DFT results

| compound | case | functional | remark | a-axis soft-mode frequency [1/cm] | frequency of the b-polarised soft phonon [1/cm] | soft-mode wavenumber along c [1/cm] | soft-mode dielectric strength normalised to the sum over all polar phonons (E ∥ a) | relative contribution of the soft mode to the lattice dielectric constant along b | soft-mode fraction of the ionic dielectric tensor component ε_ion,cc |
|---|---|---|---|---|---|---|---|---|---|
| rutile TiO2 with 2 Y for Ti and 1 O vacancy in 8 formula units | lowest arrangement found, stress-free, space group Imm2, the ideal rutile cell's axes a ≤ b | r²SCAN+rVV10 | this method missed its lab check; undoped rutile TiO2 comes out much too soft | 251 | 251 | 123 | 0.29 | 0.29 | 0.27 |
| rutile TiO2 with 1 Sc for Ti and 1 interstitial Li in 8 formula units | lowest arrangement found, stress-free, space group P1, the ideal rutile cell's axes a ≤ b | r²SCAN+rVV10 | this method missed its lab check; functionals disagree on whether it's polar; the cell is polar, so this may be a frozen ferroelectric's response; undoped rutile TiO2 comes out much too soft | 43 | 43 | 54 | 0.50 | 0.17 | 0.18 |
| SrSnO3 (perovskite) | SG Pnma, σij = 0, pseudocubic a ≤ b ≤ c | LDA | the same calculation in r2SCAN+rVV10 missed its lab check | 147 | 158 | 158 | 0.30 | 0.11 | 0.11 |
| TiO2 (anatase, 8 f.u.) with 1 of the Ti sites occupied by Be and 1 of the O sites vacant | most favorable arrangement found, P1 symmetry, no external stress, a ≤ b in the ideal anatase frame | GGA-PBEsol | the same calculation in r2SCAN+rVV10 missed its lab check | 237 | 200 | 411 | 0.09 | 0.12 | 0.29 |
| rutile-structured TiO2 with Ti-site co-substitution of 1 Al and 1 P per 16-f.u. supercell | lowest-energy arrangement identified, zero stress, space group P1, ideal rutile cell setting with a ≤ b | GGA-PBEsol | the same calculation in r2SCAN+rVV10 missed its lab check; the rutile cell can't hold a distortion that may lower it; the cell is polar, so this may be a frozen ferroelectric's response; undoped rutile TiO2 comes out much too soft | 71 | 71 | 60 | 0.28 | 0.22 | 0.65 |
| TiO2 (anatase, 8 f.u.) with 1 of the Ti sites occupied by Sr and 1 of the O sites vacant | most favorable arrangement found, P1 symmetry, no external stress, a ≤ b in the ideal anatase frame | LDA | the same calculation in r2SCAN+rVV10 missed its lab check; the anatase cell is probably only metastable; the anatase cell is partly reconstructed | 246 | 224 | 302 | 0.14 | 0.12 | 0.09 |
| rutile TiO2 with 2 Ti replaced by Y and 2 O by Cl in a supercell of 8 formula units | lowest arrangement found, stress-free, space group Imma, the ideal rutile cell's axes a ≤ b | GGA-PBEsol | the same calculation in r2SCAN+rVV10 missed its lab check; undoped rutile TiO2 comes out much too soft | 76 | 76 | 197 | 0.14 | 0.14 | 0.15 |
| perovskite CaTiO3 with 1 Sc and 1 Ta both substituting for Ti per 8 formula units | lowest-energy config. found, stress = 0, SG P1, pseudocubic a ≤ b ≤ c | r²SCAN+rVV10 | this method missed its lab check; the cell is polar, so this may be a frozen ferroelectric's response | 85 | 77 | 85 | 0.31 | 0.32 | 0.28 |
| 8-formula-unit SrTiO3 perovskite supercell with 5 Zr substituted for Ti | one SQS realization, zero-stress geometry, s.g. P1, a ≤ b ≤ c in pseudocubic notation | GGA-PBEsol | the same calculation in r2SCAN+rVV10 missed its lab check; the cell is polar, so this may be a frozen ferroelectric's response; omits the quantum motion that keeps real SrTiO3 non-polar | 116 | 53 | 53 | 0.09 | 0.10 | 0.12 |
| SrTiO3 (perovskite) | (110) film at +3% biaxial strain, space group Cc, pseudocubic axes a ≤ b | GGA-PBEsol | the same calculation in r2SCAN+rVV10 missed its lab check; the cell is polar, so this may be a frozen ferroelectric's response; r2SCAN+rVV10 missed a lab check of how strain shifts anatase's soft mode; omits the quantum motion that keeps real SrTiO3 non-polar | 96 | 96 | 62 | 0.16 | 0.16 | 0.30 |
| perovskite-phase SrTiO3 with Y occupying 1 of the Ti sites and F occupying 1 of the O sites in 4 formula units | lowest-energy config. found, stress = 0, SG P1, pseudocubic a ≤ b ≤ c | r²SCAN+rVV10 | this method missed its lab check; the cell is polar, so this may be a frozen ferroelectric's response; omits the quantum motion that keeps real SrTiO3 non-polar | 63 | 123 | 147 | 0.25 | 0.14 | 0.12 |
| BaZrO3 (perovskite) | I4/mcm phase, no external stress, a ≤ b ≤ c in pseudocubic notation | r²SCAN+rVV10 | this method missed its lab check; its symmetry isn't settled | 113 | 113 | 115 | 0.52 | 0.52 | 0.51 |